{"formula": "densified amorphous SiO2", "case": "one NO molecule, at one cell's bottleneck, in a ring of 8 Si and 8 O atoms, centred 1.93 Å from the nearest atom of the undisturbed glass, closest contact O to O 2.39 Å", "xc": "transition-state theory on r²SCAN+rVV10", "remark": "not checked against measurements; the glass is a bond-switching model; the search can miss sites where the gas takes an electron or reacts; uncertain by an order of magnitude or more; a real film may be far more permeable", "log10 of that cell's dilute-gas permeability in mol/(m s Pa) at 25 °C": -32.0, "log10 of that cell's dilute-gas permeability in mol/(m s Pa) at 200 °C": -26.0, "log10 of that cell's dilute-gas permeability in mol/(m s Pa) at 400 °C": -22.9, "log10 of that cell's dilute-gas permeability in mol/(m s Pa) at 900 °C": -19.7}